First-principles data

With DFT (r2SCAN), we obtain for Ga1 In2 La3 (P-3m1, #164) ((11-20) biaxial strain, ε = +0.8%) a unit-cell parameter a of 5.530 Å, a cell length c of 6.824 Å, a calculated density of 6.621 g/cm^3, a mean distance to the closest neighbouring atom of 3.339 Å, a minimum distance from In to its nearest neighbors of 3.347 Å and a maximum first-shell bond length around indium of 3.971 Å. With DFT (r2SCAN), we obtain for TiCo2NiAl2 (Amm2) a unit-cell parameter a of 2.880 Å, a lattice parameter b of 4.073 Å, a cell length c of 12.25 Å, a calculated density of 6.434 g/cm^3 and a mean distance to the closest neighbouring atom of 2.473 Å.